crystal & symmetry & system & method & remark & result \\
\hline
ordered Ge₀.₂₅Si₀.₇₅ & P3m1 & magnesium replacing silicon (site 5 of 9), 1 in 27 & GGA-PBE & doubtful: the moment doesn't fit the electron count, so bands are partly filled on this k-mesh & theoretical highest occupied to lowest unoccupied eigenvalue gap 0.000 eV \\
ordered HgS₀.₅Te₀.₅ & P6₃mc & neutral sulfur vacancy defect, 32-atom cell & LDA & - & theoretical highest occupied to lowest unoccupied eigenvalue gap 0.000 eV \\
SnGe3Si8 & P3m1 & neutral Ge vacancy (site 3 of 3), 36-atom cell & GGA-PBEsol & - & theoretical highest occupied to lowest unoccupied eigenvalue gap 0.000 eV \\
MoS₃TeW & P3m1 & neutral sulfur on the molybdenum site, 24-atom cell & GGA-PBE & - & theoretical highest occupied to lowest unoccupied eigenvalue gap 0.000 eV \\
Hf2Nb4C5 & C2 & Ta substituting for Nb (site 1 of 2), 1 in 12 & GGA-PBEsol & - & theoretical highest occupied to lowest unoccupied eigenvalue gap 0.000 eV \\
half-Heusler titanium cobalt antimonide & - & neutral titanium vacancy defect, 24-atom cell & r²SCAN & - & theoretical highest occupied to lowest unoccupied eigenvalue gap 0.000 eV \\
AsGa₆P₅ & P3m1 & silicon replacing phosphorus (site 1 of 5), 20% Si & GGA-PBEsol & - & theoretical highest occupied to lowest unoccupied eigenvalue gap 0.000 eV \\
spinel zinc orthostannate & Fd3̄m & neutral tin vacancy defect, 28-atom cell & r²SCAN & - & theoretical highest occupied to lowest unoccupied eigenvalue gap 0.000 eV \\
rhombohedral graphite (carbon) & R3̄m & - & GFN1-xTB (tight binding) & - & theoretical highest occupied to lowest unoccupied eigenvalue gap 0.053 eV \\
AsGaInSb & Pm & neutral gallium on the indium site (site 2 of 2), 32-atom cell & GGA-PBEsol & - & theoretical highest occupied to lowest unoccupied eigenvalue gap 0.000 eV \\
CdHgS2 & P3m1 & P substituting for S (next to 1 Cd and 3 Hg), 1 in 18 & GGA-PBEsol & - & theoretical highest occupied to lowest unoccupied eigenvalue gap 0.000 eV \\
Nb4As3P & C2 & W substituting for Nb (site 1 of 3), 1 in 16 & GGA-PBEsol & - & theoretical highest occupied to lowest unoccupied eigenvalue gap 0.000 eV \\
AlAs₅GaIn₃ & Cm & - & PBE+D3(BJ) & - & theoretical highest occupied to lowest unoccupied eigenvalue gap 0.000 eV \\
As₂Ga₃Sb & P3m1 & neutral gallium self-interstitial, 24-atom cell & LDA & - & theoretical highest occupied to lowest unoccupied eigenvalue gap 0.000 eV \\
lithium indium oxide (LiInO₂) & I4₁/amd & nickel replacing lithium, under +1.2% of biaxial strain in the (001) plane, 25% Ni & HSE & doubtful: the moment doesn't fit the electron count, so bands are partly filled on this k-mesh & theoretical highest occupied to lowest unoccupied eigenvalue gap 0.000 eV; cell spin magnetic moment 1.111 μB; maximum local spin moment 1.094 μB \\
GeSi₁₁ & P3m1 & nitrogen replacing germanium, 1 in 4 & GGA-PBE & - & theoretical highest occupied to lowest unoccupied eigenvalue gap 0.000 eV \\
ε-indium monoselenide & - & - & LDA & - & theoretical highest occupied to lowest unoccupied eigenvalue gap 0.069 eV \\
ordered WSe₀.₂₅Te₁.₇₅ & Pm & neutral tungsten vacancy defect (site 1 of 4), 24-atom cell & optB88-vdW & - & theoretical highest occupied to lowest unoccupied eigenvalue gap 0.038 eV \\
HfSe2 & P-3m1 & Sb substituting for Se, under -3% of biaxial strain in the (0001) plane, 1 in 18 & LDA & - & theoretical highest occupied to lowest unoccupied eigenvalue gap 0.000 eV \\
Ge₇Si₅ & P3m1 & phosphorus replacing silicon (site 5 of 5), 5% P & HSE & - & theoretical highest occupied to lowest unoccupied eigenvalue gap 0.000 eV \\
LiSiNO & Pca21 & Mn substituting for Li, 1 in 8 & HSE & - & theoretical highest occupied to lowest unoccupied eigenvalue gap 1.656 eV; cell spin magnetic moment 4 μB; maximum local spin moment 3.666 μB \\
wurtzite indium nitride & - & oxygen replacing nitrogen, 5.56% O & MS2 & - & theoretical highest occupied to lowest unoccupied eigenvalue gap 0.000 eV \\
Ga₃PSb₂ & P3m1 & mercury replacing gallium (site 6 of 6), 5.56% Hg & LDA & - & theoretical highest occupied to lowest unoccupied eigenvalue gap 0.000 eV \\
TlGa3Ge4Te4 & P1 & - & r2SCAN+D3(BJ) & - & theoretical highest occupied to lowest unoccupied eigenvalue gap 0.098 eV \\